Q: What does r²SCAN+D3(BJ)-ATM give for Ta3W2Rh (space group P4/mmm, #123)?
A: The volume is 16.4 Å^3/atom.

Q: What does HISS give for BeGaB (space group F-43m, #216)?
A: The volume is 10.1 Å^3/atom.

Task: estimate the SevenNet-0 (machine-learned potential) result for TaCu3Al2 (space group P4/mmm, #123) (remark: doubtful: it relaxed to a cell whose proportions differ from the given one's by over 8%).
Answer: volume 13.9 Å^3/atom

Q: What does r²SCAN+SOC give for Cu2Te2S (space group C2/m, #12)?
A: The volume is 22.7 Å^3/atom.

Task: estimate the PBEsol result for InAlSb2 (space group P-4m2, #115) (P = 2 GPa).
Answer: volume 30.5 Å^3/atom

Q: What does PET-MAD-S 1.6 (machine-learned potential) give for Cs2KRbAu4Se4 (space group Imm2, #44)?
A: The volume is 34.4 Å^3/atom.

Task: estimate the PBEsol result for Y2In2GaN5 (space group R-3m, #166).
Answer: volume 12.6 Å^3/atom

Q: What does r²SCAN+D3(BJ) give for Rb2SrCd2S4 (space group C2/m, #12) (biaxially strained by -1% in the (001) plane)?
A: The volume is 27.8 Å^3/atom.

Task: estimate the HSEsol+SOC result for TiIrCu (space group Cmcm, #63).
Answer: volume 14.1 Å^3/atom

Task: estimate the EAM (force field) result for Mo3W (space group Pm-3n, #223).
Answer: volume 16.4 Å^3/atom

Q: What does r²SCAN+D3(BJ)-ATM give for Hf2Nb3Mo (space group Cmmm, #65)?
A: The volume is 18.8 Å^3/atom.

Q: What does MACE-MPA-0 (machine-learned potential) give for HgZn2S3 (space group Cm, #8)?
A: The volume is 22.4 Å^3/atom.